Computed values

## HfN3Zr2 (P-6m2, No. 187)
DFT-LDA results
D(E) averaged from about 0.4 eV below to about 0.4 eV above EF: 0.257 states/eV per atom

## MgZn4S5, (11-20) film, about 8 Å thick (on the ordered crystal's own axes)
HSE06@PBE results
calculated band-gap energy: 3.7 eV

## AuBe5-type Cu5Lu, substitutional Zn impurity at the Cu site (Zn_Cu) (6-fold site), site fraction 1/20
r2SCAN meta-GGA results
a-axis length: 6.920 Å
avg. dopant–NN distance (6 neighbors): 2.454 Å
ΔV/V (per-atom volumes): 0.691 %

## Ge2Sb2Se5 (Cm, No. 8), (010) surface, 11.2 Å slab
DFT-LDA results
calculated band-gap energy: 0.5 eV

## Ga2Y (P6/mmm, No. 191), neutral interstitial Ga (Ga_i), 24-site supercell, μ_Y at the Y-rich limit
GGA-PBEsol results
defect formation enthalpy ΔHf: 1.9 eV

## PtS2Se2Sn (P2/m, No. 10)
PBE+D3(BJ) results
remark: doubtful: the gap is so narrow that the bands may be inverted
effective mass of electrons: 0.62 m0

## CoFe3Ni2 (Pmmm, No. 47)
PET-OMat-S (machine-learned potential) results
G_Hill: 62.76 GPa
polycrystalline Young's modulus (Hill): 166.2 GPa

## ordered GaAl0.5In0.5S3 (R3, No. 146)
GGA-PBEsol results
remark: doubtful
static dielectric constant: 22

## Al2NP (R3m, No. 160)
MACE-MPA-0+D3(BJ) (machine-learned potential) results
G_Hill: 51.19 GPa
polycrystalline Young's modulus (Hill): 133.7 GPa
c11: 172.3 GPa
c12: 76.49 GPa
c13: 71.48 GPa
c33: 268.8 GPa

## ThGeO4 (I41/a), (001) surface, 5.7 Å film
HSE06 hybrid DFT results
calculated minimum direct energy gap: 5.370 eV

## ordered KTa0.5Nb0.5O3 (P4/mmm, No. 123), neutral interstitial H (H_i), 40-atom cell, μi = μi(pure element)
GGA-PBEsol results
defect formation enthalpy ΔHf: 3.0 eV

## CZn2 (P42/mnm, No. 136), (001) surface, 4.9 Å slab
PBEsol+D3(BJ) results
remark: doubtful: it includes the strain energy of another functional's geometry
surface formation energy: 2.2 J/m²